MoOI₂ adsorbed on the Mo(110) surface precovered with 8.0 × 10^14 O atoms/cm² (in-plane cell area 1.12 nm²) was studied in rev-vdW-DF2 (remark: the layer rearranges into a higher form than its reference, and a lower one may exist), where its shortest bond from adsorbate Mo to surface Mo equals 2.48 Å, its shortest I-Mo distance (adsorbate I, surface Mo) equals 2.92 Å, its shortest O-Mo distance (adsorbate O, surface Mo) equals 2.08 Å, its r_max(Mo–I), adsorbate-internal bonds equals 3.01 Å and its Mo–O bond length in the adsorbate equals 2.09 Å.